We ran HSEsol on the (001) surface plane of Pd$_5$AuIn$_6$ [P2/m, monoclinic] (7.0 Å thin film) (remark: doubtful) and found that its DOS within ~0.2 eV of E$_F$ is 0.409 states/eV per atom.

We ran r2SCAN on ScRuCoP$_2$ [I$\bar{4}$m2, tetragonal] and found that its DOS within ~0.2 eV of E$_F$ is 0.408 states/eV per atom.